Simulation summary

| Crystal | Case | Functional | Remark | E_f(0) vs. as-built neutral site [eV] |
|---|---|---|---|---|
| regular O atom (as a self-trapping site) near the interface of SiO2 on Si3N4 | 2.5 Å into the amorphous SiO2 from interface 1, at a site bonded to 2 Si, Fermi level at the VBM of amorphous Si3N4 | HISS | one site in one model; not checked against measurements | 0.00 |